Simulation summary

Task: estimate the DFT (PBE) result for a neutral As vacancy (site 2 of 3) in Al3PAs2 (space group C222) (24-atom cell).
Answer: theoretical HOMO-LUMO gap 0.000 eV

Task: estimate the PBE0@PBE result for the (100) surface of Al₂BN₃ (space group Cmc2₁) (8.9 Å thick film).
Answer: theoretical smallest direct gap 4.601 eV

Task: estimate the PBE+D3(BJ) result for a neutral In antisite on the Sb site in BiIn₂Sb (space group P4mm) (vs. pure elements, 32 atoms/cell).
Answer: E_f 0.39 eV

Q: What does r2SCAN meta-GGA give for a Cu-for-Zn substitution (site 5 of 5) in MgO₆Zn₅ (space group Cm) (1-in-15 replacement)?
A: The unit cell dimension a is 11.78 Å, the b-axis length is 3.250 Å, the c-axis length is 7.651 Å, the mean distance between the dopant and its 4 nearest neighbours is 1.980 Å and the relative variation of the volume per atom is -0.066 %.